Simulation summary

Boltzmann equation in r2SCAN run on rhombohedral IrEr₇I₁₂ (R-3) finished: share of the lattice thermal conductivity that is tunnelling between modes in r2SCAN at 300 K = 12.94 %, ratio of the best direction's lattice thermal conductivity to the worst's at 300 K by the Boltzmann equation in r2SCAN = 1.20, lattice thermal conductivity in its worst direction at 300 K by the Boltzmann equation in r2SCAN = 0.54 W/(m K), mean width of the phonons, as a share of their frequency, in r2SCAN at 300 K = 2.4 %, mean lattice thermal conductivity at 300 K by the Boltzmann equation in r2SCAN = 0.58 W/(m K)
LDA run on NiAuBi2 (P-3m1) finished: volume = 21 Å³/atom
r2SCAN+rVV10 run on Ga4GeS4 (Pa-3) finished: formation energy = -0.7 eV/atom
G0W0 from r2SCAN run on monoclinic Sb₃Te₂S₂ (C2/m) finished: lifetime of electrons at 2 eV by G0W0 = 6.0 fs, inelastic mean free path of electrons at 2 eV by G0W0 = 3.6 nm, inelastic mean free path of electrons at 5 eV by G0W0 = 1.52 nm, lifetime of holes at 2 eV by G0W0 = 13.0 fs, inelastic mean free path of holes at 2 eV by G0W0 = 5.3 nm